DFT results

compound & case & method & remark & activation barrier from the separately adsorbed reactants [eV] \\
\hline
the reaction MoO(OH)* + H* → MoO* + H2O* on Mo(321) & - & r2SCAN+rVV10//rev-vdW-DF2 & the same calculation in rev-vdW-DF2 missed its lab check; only an estimate, as no saddle converged & 1.45 \\
reaction Ru(CH2CHCH2)2(cod)* + H* → Ru(CH2CHCH2)(cod)* + CH3CHCH2* on Ru(0001) & cod: 1,5-cyclooctadiene & optB88-vdW//rev-vdW-DF2 & the same calculation in rev-vdW-DF2 missed its lab check & 1.22 \\